Computed values

DFT (PBEsol) run on YMn6Sn2Si2Ge2 (P6/mmm) (remark: doubtful: it includes the strain energy of another functional's geometry) finished: energy of mixing from YMn6Sn4Ge2 and YMn6Si4Ge2 in the P6/mmm structure = 63.31 meV/atom